DFT results

According to r2SCAN, brannerite-type MgV2O6 (space group C2/m) has a mass density of 3.65 g/cc, an energy above the lowest-energy combination of other phases of 13 meV/atom and a cohesive energy of the solid of 5.78 eV atom⁻¹.
According to r2SCAN, Lu₃Y₂Ge₃ (space group No. 193) has a magnetic moment per atom of 0.00 Bohr magnetons per atom.
At the r2SCAN level, CaYSn6 (space group Fm-3m) shows a formation energy of -0.39 eV atom⁻¹.
At the DD-RSH-CAM with spin-orbit coupling level, KCaI2Br (space group Cmcm) shows a calculated band gap Eg of 5.93 eV.
At the r2SCAN level, AcTe (space group No. 194) shows an average volume per atom of 38.1 Å3/atom.
According to r2SCAN, TcPt₂ (space group No. 139) has a 1/α at 30.4 nm (TDDFT) of 11.3 nm, a 1/α at 58.4 nm (TDDFT) of 3.8 nm, a reflectance at a wavelength of 30.4 nm from time-dependent density functional theory of 1.61 % and a reflectance at a wavelength of 58.4 nm from time-dependent density functional theory of 28.3 %.
At the HSE06 level, K₂YInCl₆ (space group No. 225) shows a calculated Eg (direct) of 3.69 eV.
At the LDA level, MgSiS₄ (space group No. 12) shows a 1/α at 30.4 nm (TDDFT) of 385.6 nm, a 1/α at 58.4 nm (TDDFT) of 22.5 nm, a reflectance at a wavelength of 30.4 nm from time-dependent density functional theory of 0.16 %, a reflectance at a wavelength of 58.4 nm from time-dependent density functional theory of 6.4 % and an absorption length ratio L_abs(30.4 nm)/L_abs(58.4 nm) of 17.2.